Computed values

crystal, space group, case, functional, remark, result
Cu2GeSe2Te, No. 44, -, PBEsol, -, elastic Debye temperature 253.7 K
HfNi6Sn, No. 123, -, LDA, -, density of states within about 0.2 eV of the Fermi level 0.289 states/eV per atom
KPbIrH6, No. 156, -, LDA, -, mean electron mass 0.69 m_e
CaZn2TeO6, No. 146, -, MACE-MPA-0+D3(BJ) (machine-learned potential), without LO-TO splitting, top optical phonon 684 cm-1
KBiTe2, No. 160, -, AFQMC, -, cohesive energy 2.747 eV/atom
ordered AlP0.25As0.75, No. 160, external pressure of 4 GPa, HSE06, -, calculated smallest direct gap 2.954 eV
MoW3O6, R3, -, MS2, doubtful: it includes the strain energy of another functional's geometry, energy of formation -1.7 eV/atom
Al4SbPBi2, I-4, -, r2SCAN+SOC, -, hole mass (harmonic mean over directions) 0.148 m_e
Zr4Cr, R-3m, -, HSE06, -, volume 21 Å³/atom
ZrMo2B2, No. 139, keeping the ZrV2B2 lattice, HSE06, -, density of states within about 0.2 eV of the Fermi level 0.217 states/eV per atom
ordered In0.25Al0.75Sb0.5As0.5, No. 160, keeping the InGa3Sb2As2 lattice, HSE06, -, calculated band gap 0.9 eV
ordered BaS0.2Se0.8, No. 71, -, r²SCAN, -, lowest optical phonon at the zone centre (negative if imaginary) 51.44 cm⁻¹; mean electronic relative permittivity 4.682; long-wavelength refractive index (mean over directions) 2.164
Sc6InN7, R-3, -, PET-OMat-S (machine-learned potential), -, energy of formation -1.6 eV/atom
Y2InGaN4, Amm2, -, PBEsol, doubtful, mean electronic relative permittivity 7.342; long-wavelength refractive index (mean over directions) 2.710
Ca2La4Sn2CN, No. 139, -, SevenNet-l3i5 (machine-learned potential), -, lowest optical phonon at the zone centre (negative if imaginary) -41.59 cm⁻¹
LuTaSe4, No. 13, -, PBEsol, -, energy of formation -1.0 eV/atom